Simulation summary

Task: estimate the HSE06 on r²SCAN geometries result for an In atom (bonded to 5 O; 3.47 Å from the defect) at interstitial H (charge -1; as H on metal; nearest metals Ga at 1.6 Å, Ga at 2.1 Å, Zn at 3.3 Å, In at 3.3 Å and Ga at 3.3 Å) in InGaZnO4 with an amorphous structure (remark: such values missed their lab check, which had only other elements; a learned potential made the glass; usually not the lowest form at this charge; the sign means little, as η is near 1).
Answer: quadrupole coupling C_Q of ¹¹⁵In -206 MHz

Task: estimate the HSE06 on r²SCAN+rVV10 geometries result for a free-standing (001) film of 6 cation layers cut from polar orthorhombic (Pca21) HfO2 (polar axis c, at +1.5% biaxial strain, with 1 × (OH⁻ added on the positive face and H⁺ added on the negative face) per 27 Å² cell) (remark: not checked against measurements; sensitive to the arrangement of H).
Answer: vacuum level at the polarization's positive face minus that at its negative face 0.36 eV

Task: estimate the ωB97M-V//r²SCAN+rVV10 result for the reaction SiMe3(NHSiMe3) → hmds* + H* (by N-H scission, opening one of the surface's Si-O bonds; SiMe3(NHSiMe3) = hexamethyldisilazane) on methylated amorphous SiO2 (a model of SiOCH), with 2.8 Si-CH3 and 1.4 OH per nm² (1.45 nm² cell) (remark: not checked against measurements; one patch of a glass that a learned potential made; the slab may have a lower form).
Answer: reaction energy (from the separated reactants to the adsorbed products) 0.91 eV

Task: estimate the transition-state theory on rev-vdW-DF2//r²SCAN+rVV10 result for the reaction Ru(tmm)(CO)3 → Ru(tmm)(CO)2* + CO (Ru(tmm)(CO)3 = tricarbonyl(trimethylenemethane)ruthenium) at a full inhibitor layer of butylphosphonic acid (bound by BuPO3H2 + OH* → PC4H10O3* + H2O; 5.4 per nm²) on amorphous Al2O3 with 7.2 OH/nm² (1.11 nm² slab cell, gas phase at 10 Pa) (remark: not checked against measurements; a structure isn't fully relaxed; a surface atom is drawn up, over an unknown barrier; from a constrained structure, not a true saddle; one patch of a glass that a learned potential made; the reference layer relaxed to a lower form; the slab has a lower form; with estimated vibrations).
Answer: log10 of the rate constant of the reaction from the adsorbed state in s⁻¹ (250 °C) -138.6

Q: What does PBEsol at r²SCAN's lattice give for B_{Si}-C_{i} in 4H-SiC (P63mc) (4H polytype, charge +1, Cs symmetry, local vibrational mode: the highest of 5, shared by the defect's B and C)?
A: The harmonic wavenumber is 1354 cm-1.

Task: estimate the RPBE result for methanol on clean Ru(0001) (not dissociated, surface concentration 0.99E14 cm-2).
Answer: shortest bond from adsorbate O to surface Ru 2.39 Å